DFT results

We ran r²SCAN+rVV10 on triclinic C$_{13}$H$_{14}$N$_{4}$O$_{5}$ (space group P-1) and found that its conduction-band density-of-states effective mass is 15 mₑ, its effective DOS N$_{c}$ (T = 300 K) is 1.5e+21 cm^-3, its energy separation between the two lowest conduction bands is 0.00 eV, its hole effective mass is 16 mₑ, its valence-band density-of-states effective mass is 13 mₑ and its effective density of states for holes at T = 300 K is 1.1e+21 cm^-3.